First-principles data

r2SCAN+rVV10 gives germanium diphosphide (space group Pbam) a mh* (∥ a) of 0.45 m0, a b-axis hole mass mh,b of 0.75 m0 and a c-axis hole effective mass of 0.80 m0. r2SCAN gives Ag5Se2S (space group Imm2) a ΔHf of -0.07 eV atom⁻¹. r2SCAN predicts that LaCuZn2Al (space group Imm2) has a Zn 3d PDOS per atom integrated over occupied states of 9.9, a Zn 3d-band center vs. EF (occupied states) of -7.25 eV, an Al 3p PDOS per atom integrated over occupied states of 2.9 and an Al 3p-band center vs. EF (occupied states) of -2.46 eV. r2SCAN predicts that Sr2Ag5In5 (space group Pmmm) has a real part of the dielectric function at 633 nm of -8.3 and an imaginary part of the dielectric constant at a wavelength of 633 nm of 20. r2SCAN predicts that Ti3WGa2 (space group P4/mmm) has an EFG Vzz (W) of 14.9 ×10²¹ V/m², an asymmetry parameter of the electric field gradient at W of 0.00, an EFG Vzz (Ga) of -2.77 ×10²¹ V/m², an asymmetry parameter of the electric field gradient at Ga of 0.00, a magnitude of the Ga quadrupole coupling constant of 11.4 MHz and a highest ν_NQR(Ga) of 5.72 MHz. r2SCAN+rVV10 predicts that Cu2MgI4 (space group P-42m) has an avg. Bader charge (Cu) of 0.38 e, an avg. Bader charge (Mg) of 1.64 e and an avg. Bader charge (I) of -0.60 e. r2SCAN gives Y2NiGe3 (space group Pmm2) a reflectance at 450 nm of 46 %, a reflectance at 550 nm of 47 %, a reflectance at 633 nm of 52 % and a reflectance at 650 nm of 53 %. r2SCAN predicts that Li2MgGeSe4 (space group Pmn21) has a r2SCAN gap without SOC of 2.25 eV.